Computed values

Within r2SCAN+rVV10, the reaction Si-OH + HBr → Si-Br + H2O of one molecule with one Si-OH bond in amorphous SiO2 with one OH group to six Si (modelled as Si36O75H6) (at one 1.62 Å bond picked for a low transition state, with the attacked Si bonded to 4 O, and the leaving O to 1 H and 1 Si at an angle of 124° to the bond) (remark: barely checked against measurements; the glass is a bond-switching model; probably about 0.2 eV too low, to judge by coupled cluster on molecules) is found to have a relative TS energy ΔETS (w.r.t. the gas-phase reactant and guest-free glass) of 0.66 eV and an Ea (from the molecule's lowest state next to the bond) of 0.75 eV. The reaction Nb-O + H2 → Nb-H + H-O of one molecule with one Nb-O bond in Nb2O5 glass (attack at Nb 5-fold coordinated by O, leaving O 2-fold coordinated by Nb with a 99° bond angle, one 1.88 Å bond chosen for low TS and product energies) was studied in PBE0-D3(BJ) on r2SCAN+rVV10 geometries (remark: barely checked against measurements; a learned potential made the glass; probably about 0.2 eV too low, to judge by coupled cluster on molecules; the search is unsure in glasses with a metal; reducing the cations instead may be far more favourable; the attacked bond doesn't fully break), where its relative TS energy ΔETS (w.r.t. the gas-phase reactant and guest-free glass) equals 0.92 eV and its Ea (from the molecule's lowest state next to the bond) equals 0.54 eV. Within rev-vdW-DF2 on r2SCAN+rVV10 geometries, the reaction Si-O + H2O → Si-OH + H-O of one molecule with one Si-O bond in TiSi2O6 glass (attack on Si with 4 O ligands, at one bond of length 1.61 Å selected for a low TS, leaving O attached to 1 Si and 2 Ti at 111° and 138° relative to the bond) (remark: barely checked against measurements; a learned potential made the glass; other bonds change too; probably about 0.2 eV too low, to judge by coupled cluster on molecules; the search is unsure in glasses with a metal; the attacked bond doesn't fully break; counted from a lower form of the glass) is found to have a relative TS energy ΔETS (w.r.t. the gas-phase reactant and guest-free glass) of -0.13 eV. Within rev-vdW-DF2 on r2SCAN+rVV10 geometries, the reaction Si-O + HF → Si-F + H-O of one molecule with one Si-O bond in CaMgSi2O6 glass (lowest value found among bonds of this type) (remark: barely checked against measurements; a learned potential made the glass; probably about 0.2 eV too low, to judge by coupled cluster on molecules; the search is unsure in glasses with a metal; the molecule may have easier ways to react; the attacked bond doesn't fully break) is found to have a relative TS energy ΔETS (w.r.t. the gas-phase reactant and guest-free glass) of -0.32 eV. The reaction Ge-Se + H2 → Ge-H + H-Se of one molecule with one Ge-Se bond in amorphous GeSe (at one 2.48 Å bond picked for a low transition state, with the attacked Ge bonded to 2 Se and 2 Ge, and the leaving Se to 2 Ge at an angle of 86° to the bond) was studied in r2SCAN+rVV10 (remark: barely checked against measurements; a learned potential made the glass; probably about 0.2 eV too low, to judge by coupled cluster on molecules), where its relative TS energy ΔETS (w.r.t. the gas-phase reactant and guest-free glass) equals 0.93 eV and its Ea (from the molecule's lowest state next to the bond) equals 0.91 eV. Within r2SCAN+rVV10, the reaction Se-Se + HCl → Se-Cl + H-Se of one molecule with one Se-Se bond in GeSe2 glass (at a representative 2.35 Å bond whose attacked Se binds 1 Se and 1 Ge and whose leaving Se binds 1 Se and 1 Ge at 99° to the bond) (remark: barely checked against measurements; a learned potential made the glass; other bonds change too; probably about 0.2 eV too low, to judge by coupled cluster on molecules) is found to have a relative TS energy ΔETS (w.r.t. the gas-phase reactant and guest-free glass) of 1.23 eV and an Ea (from the molecule's lowest state next to the bond) of 1.68 eV. The reaction P=O + HCl → P(Cl)-OH of one molecule with one P=O bond in Si28B6P4O75 model of BPSG with three B and two P for every 14 Si (at one representative 1.45 Å bond, attacked P with P–O bond lengths of 1.45, 1.56, 1.56 and 1.58 Å, double-bonded O bound to 1 P) was studied in r2SCAN+rVV10 (remark: barely checked against measurements; the glass is a bond-switching model; probably about 0.2 eV too low, to judge by coupled cluster on molecules; includes a lasting rearrangement of the glass), where its relative TS energy ΔETS (w.r.t. the gas-phase reactant and guest-free glass) equals 0.79 eV. The reaction As-As + HCl → As-Cl + H-As of one molecule with one As-As bond in As2Se3 glass (at one typical 2.52 Å bond, attacked As bonded to 2 Se and 1 As, leaving As bonded to 2 Se and 1 As at 93° and 106° to the bond) was studied in r2SCAN+rVV10 (remark: barely checked against measurements; a learned potential made the glass; other bonds change too; probably about 0.2 eV too low, to judge by coupled cluster on molecules; the highest of 4 saddles), where its relative TS energy ΔETS (w.r.t. the gas-phase reactant and guest-free glass) equals 1.48 eV and its Ea (from the molecule's lowest state next to the bond) equals 1.74 eV. Within rev-vdW-DF2//r2SCAN+rVV10, the etch step (*O)2SiF2 + HCl(g) + NH3(g) → (*O)SiClF2 + *OH + NH3(g) (HCl breaking the Si-O back bond, with NH3 as the proton's relay; once the site has reacted with 1 HF) on amorphous SiO2 with a surface OH density of 4.1 nm⁻² (1.45 nm² slab cell, reaction at the Si with starting bonds of 1.57 and 1.58 Å to F and 1.60 and 1.61 Å to O, of which the 1.61 Å one is cleaved) (remark: r2SCAN+rVV10 missed its lab check on barriers; a higher saddle may lie on the way; one patch of a glass that a learned potential made; one site of one small amorphous model; the saddle covers only a later part of the step; the surface is metastable, as it has a lower form) is found to have a saddle-point energy relative to the separated-reactant asymptote of -0.68 eV. Within rev-vdW-DF2 on r2SCAN+rVV10 geometries, the reaction Si-H + CH3OH → Si-OCH3 + H2 of one molecule with one Si-H bond in a-SiC:H with 42 at.% H (modeled as Si40C44H60) (scissile bond 1.49 Å, one site picked for a low-lying TS, Si reaction center bound to 1 H and 3 C, departing H bound to 1 Si) (remark: barely checked against measurements; the glass is a bond-switching model; probably about 0.2 eV too low, to judge by coupled cluster on molecules) is found to have a relative TS energy ΔETS (w.r.t. the gas-phase reactant and guest-free glass) of 1.11 eV and an Ea (from the molecule's lowest state next to the bond) of 1.47 eV. The reaction Si-O + NH3 → Si-NH2 + H-O of one molecule with one Si-O bond in Hf2Si2O5N2 glass (one typical scissile bond of 1.59 Å, first coordination shell of the attacked Si: 4 O, of the leaving O: 1 Si and 1 Hf subtending 129°) was studied in r2SCAN on r2SCAN+rVV10 geometries (remark: barely checked against measurements; a learned potential made the glass; probably about 0.2 eV too low, to judge by coupled cluster on molecules; the search is unsure in glasses with a metal; the highest of 2 saddles; a higher saddle may lie on the way), where its relative TS energy ΔETS (w.r.t. the gas-phase reactant and guest-free glass) equals 3.41 eV. The reaction O-H* + Y(EtCp)3 → O-Y(EtCp)2* + EtCpH (first ligand exchange) on OH-covered bixbyite Y2O3(111), bridging OH site density 3.1 per nm² (1.94 nm² slab cell) was studied in HSE06-D3(BJ)//r2SCAN+rVV10 (remark: r2SCAN+rVV10 missed its lab check on barriers), where its ΔETS with reactants at infinite separation as reference equals -1.27 eV and its Ea,rev (from adsorbed products) equals 0.63 eV. The etch step (*N)2SiF2 + HF(g) + HF(g) → (*N)SiF3 + *NH + HF(g) (HF breaking the Si-N back bond, with a second HF as the proton's relay; once the site has reacted with 1 HF) on amorphous Si3N4 with 4.3 NH2 and 4.3 NH per nm² (at the Si that starts bonded to F at 1.59, F at 1.61, N at 1.73 and N at 1.75 Å, whose 1.73 Å bond breaks, 1.16 nm² cell) was studied in r2SCAN+rVV10 (remark: this method missed its lab check on barriers; a higher saddle may lie on the way; its edge-sharing tetrahedra may be unusually reactive; one patch of a glass that a learned potential made; one site of one small amorphous model; the surface is metastable, as it has a lower form), where its saddle-point energy relative to the separated-reactant asymptote equals -0.21 eV and its Ea,rev (from adsorbed products) equals 0.84 eV. The etch step (*Si)(*SiH)2Si• + FNO(g) → (*Si)(*SiH)2SiF + NO(g) (the dangling bond taking F from FNO) on Si(110) with a monolayer of H (one on each outermost Si atom) (periodic slab with a lateral area of 1.25 nm²) was studied in HSE06-D3(BJ)//r2SCAN+rVV10 (remark: this method missed its lab check on barriers; other bonds change too; semilocal DFT tends to lower or remove radicals' barriers), where its saddle-point energy relative to the separated-reactant asymptote equals -0.97 eV. Within rev-vdW-DF2 on r2SCAN+rVV10 geometries, the reaction Si-Si + NH3 → Si-NH2 + H-Si of one molecule with one Si-Si bond in a-SiOₓ (x = 1.75, Si40O70 model) (at one representative 2.32 Å bond, attacked Si coordinated to 3 O and 1 Si, leaving Si coordinated to 2 O and 2 Si at 106°, 106° and 117° to that bond) (remark: barely checked against measurements; the glass is a bond-switching model; probably about 0.2 eV too low, to judge by coupled cluster on molecules; the search may have missed a lower form) is found to have a relative TS energy ΔETS (w.r.t. the gas-phase reactant and guest-free glass) of 2.77 eV. The reaction Si-O + HCl → Si-Cl + H-O of one molecule with one Si-O bond in a-SiOCN containing 11 at.% H (Si40O40N18C10H14 cell) (for one 1.66 Å bond taken as typical, with O (2-fold coordinated by Si, bond angle 120°) displaced from the attacked Si (coordinated to 2 O, 1 N and 1 C)) was studied in rev-vdW-DF2 on r2SCAN+rVV10 geometries (remark: barely checked against measurements; the glass is a bond-switching model; probably about 0.2 eV too low, to judge by coupled cluster on molecules; the highest of 2 saddles), where its relative TS energy ΔETS (w.r.t. the gas-phase reactant and guest-free glass) equals 1.97 eV and its Ea (from the molecule's lowest state next to the bond) equals 1.98 eV. Within r2SCAN on r2SCAN+rVV10 geometries, the reaction S-S + H2O → S-OH + H-S of one molecule with one S-S bond in GeS2 glass (at one 2.05 Å bond picked for a low product, with the attacked S bonded to 2 S, and the leaving S to 1 S and 1 Ge at an angle of 98° to the bond) (remark: barely checked against measurements; a learned potential made the glass; probably about 0.2 eV too low, to judge by coupled cluster on molecules) is found to have a relative TS energy ΔETS (w.r.t. the gas-phase reactant and guest-free glass) of 2.04 eV and an Ea (from the molecule's lowest state next to the bond) of 2.30 eV. The reaction Si-CH3 + HBr → Si-Br + CH4 of one molecule with one Si-CH3 bond in porous OSG (SiCOH) with CH3/Si = 2/3 (Si27C18O45H54 cell) (site-averaged over 3 representative bonds) was studied in rev-vdW-DF2 on r2SCAN+rVV10 geometries (remark: barely checked against measurements; the glass is a bond-switching model; probably about 0.2 eV too low, to judge by coupled cluster on molecules), where its relative TS energy ΔETS (w.r.t. the gas-phase reactant and guest-free glass) equals 1.53 eV and its Ea (from the molecule's lowest state next to the bond) equals 1.90 eV.